Q: What does scalar-relativistic CCSD(T) give for an isolated neutral Sr–Cd atom pair (lowest electronic state found, relative to the separate atoms) (remark: not checked against measurements)?
A: The energy relative to the separated atoms at R = 3 Å is 0.461 eV, the energy relative to the separated atoms at R = 3.25 Å is 0.183 eV and the energy relative to the separated atoms at R = 3.5 Å is 0.047 eV.